Calculated properties

CoNi5Br12 (#12) / r²SCAN+U+rVV10 / magnetization M 0.06 Bohr magnetons per atom
Fe7Al4Ge6 (Im-3m) / DFT-r2SCAN / number of 3d electrons per iron atom in filled states 6.9 / DOS-weighted average of E − EF over occupied Fe 3d states -2.43 eV / number of 3p electrons per aluminum atom in filled states 2.1 / DOS-weighted average of E − EF over occupied Al 3p states -5.09 eV / number of 4s electrons per germanium atom in filled states 1.4 / DOS-weighted average of E − EF over occupied Ge 4s states -9.27 eV